DFT results

compound & case & method & remark & result \\
\hline
amorphous Si$_3$N$_4$, surface groups: 4.3 NH$_2$/nm² + 4.3 NH/nm² & reaction N-H* + Ru(EtCp)2 → N-Ru(EtCp)* + EtCpH (Ru(EtCp)2 = bis(ethylcyclopentadienyl)ruthenium) at a full inhibitor layer of 2,2,6,6-tetramethyl-3,5-heptanedione (enol) (bound by Hthd + NH2* → C11H19O2* + NH3; 1.7 per nm²), less one molecule per cell,, 1.16 nm² supercell, gas pressure 10 Pa & transition-state theory on ωB97M-V//r2SCAN+rVV10 & not checked against measurements; crowded by its periodic images; its edge-sharing tetrahedra may be unusually reactive; one patch of a glass that a learned potential made; the reference layer relaxed to a lower form; the slab has a lower form; with estimated vibrations & Arrhenius E$_a$ of the reaction from the adsorbed state at 250 °C 2.88 eV; log10 of the surface reaction rate constant relative to the adsorbed state, k in s⁻¹, T = 250 °C -14.8; log10 of the forward rate per site in s⁻¹ at 250 °C, ignoring the reverse reaction -18.4 \\
methylated amorphous SiO2 (a model of SiOCH), with 2.8 Si-CH3 and 1.4 OH per nm² & reaction O-H* + AlCl3 → O-AlCl2* + HCl, 1.45 nm² cell, gas at 10 Pa & transition-state theory on r2SCAN+rVV10 & this method missed its lab check on sticking probabilities; a lower path may exist; one patch of a glass that a learned potential made; the slab may have a lower form & Arrhenius E$_a$ of the reaction from the adsorbed state at 250 °C 0.68 eV; log10 of the prefactor of the reaction from the adsorbed state in s⁻¹ at 250 °C 12.8; log10 of the surface reaction rate constant relative to the adsorbed state, k in s⁻¹, T = 250 °C 6.2; common logarithm of the rate coefficient for the reverse process (per second) at 250 °C 11.6; decadic logarithm of the reaction probability per incident molecule at 250 °C 0.0 \\